{"compound": "wurtzite GaN", "system": "Ga monovacancy neighboring Zn replacing Ga (VGa–ZnGa), q = -1, S = 3/2, approximately C1 symmetry", "method": "DD-PBE0 on HSE06 geometries", "total gallium spin population [electrons]": -0.03, "total nitrogen spin population [electrons]": 3.02, "total zinc spin population [electrons]": 0.01}